DFT results

Crystal, Space group, Functional, Result
TaNb, Cmmm, r²SCAN, "ε″ (interband, 0.5 eV) 21; ε″ (interband, 0.75 eV) 7.4; ε″ (interband, 1 eV) 7.4; ε″ (interband, 1.25 eV) 9.0; ε″ (interband, 1.5 eV) 9.4; ε″ (interband, 2 eV) 10"
Hf3NbC2N2, "R-3m, No. 166", r²SCAN, "ε″ (interband, 0.5 eV) 46; ε″ (interband, 0.75 eV) 40; ε″ (interband, 1 eV) 29; ε″ (interband, 1.25 eV) 12; ε″ (interband, 1.5 eV) 5.8; ε″ (interband, 2 eV) 2.5"
ScNbGa, "P4/nmm, No. 129", r²SCAN, "ε″ (interband, 0.5 eV) 36; ε″ (interband, 0.75 eV) 29; ε″ (interband, 1 eV) 27; ε″ (interband, 1.25 eV) 39; ε″ (interband, 1.5 eV) 31; ε″ (interband, 2 eV) 19"
CaPtP2, "P2/m, No. 10", r²SCAN, "ε″ (interband, 3 eV) 12; ε″ (interband, 5 eV) 8.0"